Computed values

compound	symmetry	functional	result
CuLa4Zn	P4/mmm	DFT (r2SCAN)	lattice parameter a 3.781 Å; unit-cell parameter c 12.62 Å
As8Ga3In5	Pm	DFT (r2SCAN)	lattice parameter a 7.296 Å; b-axis length 4.197 Å; unit-cell parameter c 13.92 Å